Calculated properties

An In atom (bonded to 6 O; 3.56 Å from the defect) at an O vacancy (charge 0; the missing O was bonded to 3 In and 1 Zn; nearest metals Zn at 1.5 Å, In at 2.0 Å, In at 2.4 Å, In at 2.7 Å and In at 3.4 Å) in amorphous InGaZnO_x (In/Ga/Zn molar ratio 3/1/2) was studied in HSE06 on r2SCAN geometries (remark: such values missed their lab check, which had only other elements; a learned potential made the glass; includes a lasting rearrangement of the glass), where its quadrupole coupling C_Q of ¹¹⁵In equals -95 MHz.